- ZnNa2SiSe4 in I-4, No. 82: PET-OMAD-S+D3(BJ) (machine-learned potential) (remark: doubtful: it relaxed to a cell whose proportions differ from the given one's by over 8%) C11 70.07 GPa, C12 29.82 GPa, C13 29.04 GPa, C33 24.88 GPa, C44 14.92 GPa
- Y3O4At in P4/mmm, No. 123, lattice parameters set to La3O4At values: LC-ωPBE theoretical minimum vertical band gap 7.822 eV, median optical excitation energy 12.93 eV
- CuCo3MoTa in R3m, No. 160: PBEsol+DMFT max. long-lived d moment (PM state) 0.520 μB, instantaneous d-shell moment (maximum over sites) 1.832 μB, effective mass enhancement 1.638
- In2Ag3Cu3 in R-3m, No. 166, (10-10) in-plane biaxial strain of -3%: r²SCAN mean biaxial stress (tension positive) -4.690 GPa